Simulation summary

Crystal; Symmetry; System; Functional; Result
SrRu2GeAs; I4mm; (100) facet, 8.5 Å slab; GGA-PBEsol; density of states within about 0.2 eV of the Fermi level 0.854 states/eV per atom
BaPdIn; C2/m; (001) facet, 11.4 Å slab; r²SCAN+rVV10; density of states within about 0.2 eV of the Fermi level 0.572 states/eV per atom
L21 TaCo2Al; -; (110) facet, 8.3 Å slab; r²SCAN; "density of states within about 0.2 eV of the Fermi level 0.564 states/eV per atom; spin polarisation near the Fermi level -3.26 %; largest spin moment on one atom 1.155 μB"
UPt; Cmcm; (001) surface, 6.0 Å film; GGA-PBEsol; "density of states within about 0.2 eV of the Fermi level 2.752 states/eV per atom; spin polarisation near the Fermi level 46.01 %; largest spin moment on one atom 1.508 μB"
RhIn2; P-62m; -; N12; density of states within about 0.2 eV of the Fermi level 0.316 states/eV per atom
MnCoPt2Ni2; P2/m; (110) facet, 13.7 Å slab; LDA; "density of states within about 0.2 eV of the Fermi level 1.295 states/eV per atom; spin polarisation near the Fermi level -19.82 %; largest spin moment on one atom 3.840 μB"
W2RuPt; I4/mmm; -; LDA; "density of states within about 0.2 eV of the Fermi level 0.468 states/eV per atom; mean Fermi velocity 6.772 10⁵ m/s"
Mg3La3PdIn2; P-62m; -; GGA-PBEsol; "density of states within about 0.2 eV of the Fermi level 0.927 states/eV per atom; shear modulus (Hill average) 24.60 GPa; Young's modulus (Hill average) 63.91 GPa; elastic constant C11 75.82 GPa; elastic constant C12 31.24 GPa; elastic constant C13 46.50 GPa"
NbPd; P4/mmm; (110) surface, 11.8 Å film; TASK; density of states within about 0.2 eV of the Fermi level 0.788 states/eV per atom
CaY2Cu; P4/mmm; (110) facet, 9.9 Å slab; r²SCAN; density of states within about 0.2 eV of the Fermi level 0.926 states/eV per atom
K2RuBr6; C2/m; (001) facet, 11.8 Å slab; GGA-PBEsol; "density of states within about 0.2 eV of the Fermi level 0.592 states/eV per atom; spin polarisation near the Fermi level -99.74 %; largest spin moment on one atom 1.328 μB"
Y4ScCu5; P4/mmm; (110) surface, 9.6 Å film; GGA-PBEsol; density of states within about 0.2 eV of the Fermi level 0.897 states/eV per atom